Q: What does r2SCAN ΔSCF give for an O atom (neighbours Zn at 1.86 Å (which has 4 O), In at 2.06 Å (6 O), In at 2.09 Å (6 O)) in a-InGaZnO<sub>4</sub> obtained at a quenching rate of 3 K ps⁻¹ (quenched, defect-free, sample ID 1) (remark: not checked against measurements; a learned potential made the glass)?
A: The core-level O 1s binding-energy shift (relative to its element's mean in the defect-free film) is -0.57 eV.